Calculated properties

## tetragonal AgCuIn2Se4 (I-42m)
r2SCAN+rVV10 results
first moment of the normalized silver partial phonon density of states: 77 cm-1
first moment of the normalized copper partial phonon density of states: 120 cm-1
first moment of the normalized indium partial phonon density of states: 120 cm-1
first moment of the normalized selenium partial phonon density of states: 152 cm-1

## tetragonal ordered AlSb0.5P0.5 (I-42d)
r2SCAN+rVV10 results
first moment of the normalized aluminum partial phonon density of states: 293 cm-1
first moment of the normalized antimony partial phonon density of states: 126 cm-1
first moment of the normalized phosphorus partial phonon density of states: 292 cm-1

## rhombohedral Y6UO12 (R-3)
DFT-r2SCAN results
first moment of the normalized yttrium partial phonon density of states: 191 cm-1
first moment of the normalized uranium partial phonon density of states: 172 cm-1
first moment of the normalized oxygen partial phonon density of states: 399 cm-1

## trigonal BaPtSbO6 (P312)
DFT-r2SCAN results
first moment of the normalized barium partial phonon density of states: 88 cm-1
first moment of the normalized platinum partial phonon density of states: 191 cm-1
first moment of the normalized antimony partial phonon density of states: 213 cm-1
first moment of the normalized oxygen partial phonon density of states: 435 cm-1

## tetragonal Ba2IrO4 (I41/acd)
DFT-r2SCAN results
DOS-weighted average phonon frequency ω_av: 252 cm-1
first-moment Debye temperature: 484 K
largest phonon band gap: 53 cm-1
zero-point energy: 46.9 meV atom⁻¹
c_v at 298 K: 0.283 J/g·K

## monoclinic La2Ti2O7 (C2/m)
DFT-r2SCAN results
first moment of the normalized lanthanum partial phonon density of states: 132 cm-1
first moment of the normalized titanium partial phonon density of states: 375 cm-1
first moment of the normalized oxygen partial phonon density of states: 384 cm-1

## Cd2ZnTe2Se (Cmc21)
r2SCAN+rVV10 results
first moment of the normalized cadmium partial phonon density of states: 96 cm-1
first moment of the normalized zinc partial phonon density of states: 139 cm-1
first moment of the normalized tellurium partial phonon density of states: 111 cm-1
first moment of the normalized selenium partial phonon density of states: 151 cm-1

## monoclinic SbO(PO4) (C2/c)
DFT-r2SCAN results
first moment of the normalized antimony partial phonon density of states: 242 cm-1
first moment of the normalized phosphorus partial phonon density of states: 653 cm-1
first moment of the normalized oxygen partial phonon density of states: 519 cm-1

## monoclinic Cs2Mg(SCN)4·2H2O (C2/c)
r2SCAN+rVV10 results
first moment of the normalized sulfur partial phonon density of states: 222 cm-1

## triclinic CuMn2(PO4)2 (P-1)
r2SCAN+U results
first moment of the normalized copper partial phonon density of states: 208 cm-1
first moment of the normalized manganese partial phonon density of states: 189 cm-1
first moment of the normalized phosphorus partial phonon density of states: 633 cm-1
first moment of the normalized oxygen partial phonon density of states: 510 cm-1

## 1T-HfTe2 (P-3m1)
r2SCAN+rVV10 results
DOS-weighted average phonon frequency ω_av: 105 cm-1
first-moment Debye temperature: 201 K
largest phonon band gap: 0 cm-1
zero-point energy: 19.5 meV atom⁻¹
c_v at 298 K: 0.168 J/g·K

## triclinic Ba7Ag(BO3)6 (P-1)
DFT-r2SCAN results
first moment of the normalized silver partial phonon density of states: 182 cm-1
first moment of the normalized barium partial phonon density of states: 95 cm-1
first moment of the normalized boron partial phonon density of states: 854 cm-1
first moment of the normalized oxygen partial phonon density of states: 426 cm-1

## tetragonal Zr2RuPdBi2 (I-42d)
DFT-r2SCAN results
first moment of the normalized zirconium partial phonon density of states: 162 cm-1
first moment of the normalized ruthenium partial phonon density of states: 169 cm-1
first moment of the normalized palladium partial phonon density of states: 144 cm-1
first moment of the normalized bismuth partial phonon density of states: 108 cm-1

## TaPt3 (Pmmn)
DFT-r2SCAN results
first moment of the normalized tantalum partial phonon density of states: 126 cm-1
first moment of the normalized platinum partial phonon density of states: 121 cm-1

## hexagonal Dy3NiGaS7 (P63)
DFT-r2SCAN results
first moment of the normalized dysprosium partial phonon density of states: 100 cm-1
first moment of the normalized nickel partial phonon density of states: 153 cm-1
first moment of the normalized gallium partial phonon density of states: 192 cm-1
first moment of the normalized sulfur partial phonon density of states: 247 cm-1

## LaHICl (P63mc)
r2SCAN+rVV10 results
first moment of the normalized lanthanum partial phonon density of states: 123 cm-1
first moment of the normalized hydrogen partial phonon density of states: 920 cm-1
first moment of the normalized iodine partial phonon density of states: 87 cm-1
first moment of the normalized chlorine partial phonon density of states: 163 cm-1

## trigonal PtSeS (P3m1)
r2SCAN+rVV10 results
first moment of the normalized platinum partial phonon density of states: 149 cm-1
first moment of the normalized selenium partial phonon density of states: 188 cm-1
first moment of the normalized sulfur partial phonon density of states: 285 cm-1

## hexagonal Hg4OF6 (P63mc)
DFT-r2SCAN results
first moment of the normalized mercury partial phonon density of states: 86 cm-1
first moment of the normalized oxygen partial phonon density of states: 445 cm-1
first moment of the normalized fluorine partial phonon density of states: 214 cm-1

## monoclinic SbO2F (C2/c)
DFT-r2SCAN results
first moment of the normalized antimony partial phonon density of states: 238 cm-1
first moment of the normalized oxygen partial phonon density of states: 467 cm-1
first moment of the normalized fluorine partial phonon density of states: 299 cm-1

## hexagonal ScIr3B4 (P63/m)
DFT-r2SCAN results
first moment of the normalized scandium partial phonon density of states: 257 cm-1
first moment of the normalized iridium partial phonon density of states: 148 cm-1
first moment of the normalized boron partial phonon density of states: 521 cm-1

## monoclinic LaAg3P2S8 (C2/c)
DFT-r2SCAN results
first moment of the normalized silver partial phonon density of states: 69 cm-1
first moment of the normalized lanthanum partial phonon density of states: 105 cm-1
first moment of the normalized phosphorus partial phonon density of states: 400 cm-1
first moment of the normalized sulfur partial phonon density of states: 240 cm-1

## orthorhombic Cu2SnSeS2 (Cmc21)
DFT-r2SCAN results
DOS-weighted average phonon frequency ω_av: 170 cm-1
first-moment Debye temperature: 325 K
largest phonon band gap: 43 cm-1
zero-point energy: 31.6 meV atom⁻¹
c_v at 298 K: 0.359 J/g·K

## trigonal Mg2Ga2S5 (P-3m1)
r2SCAN+rVV10 results
first moment of the normalized magnesium partial phonon density of states: 243 cm-1
first moment of the normalized gallium partial phonon density of states: 181 cm-1
first moment of the normalized sulfur partial phonon density of states: 253 cm-1

## orthorhombic Tb2FeC4 (Ibam)
DFT-r2SCAN results
DOS-weighted average phonon frequency ω_av: 422 cm-1
first-moment Debye temperature: 809 K
largest phonon band gap: 613 cm-1
zero-point energy: 78.4 meV atom⁻¹
c_v at 298 K: 0.297 J/g·K